First-principles data

Formula	Symmetry	Theory	V/N [Å^3/atom]
KBaMg3As3	P3m1	r²SCAN+rVV10	28